First-principles data

Calculations on RhIrO4 (P2/c) with r²SCAN yield a density of 9.57 g cm⁻³, a decomposition energy ΔEd (compound minus competing phases) of 77 meV per atom, a cohesion energy of 4.89 eV per atom and a DOS at the Fermi level of 0.65 per eV per atom.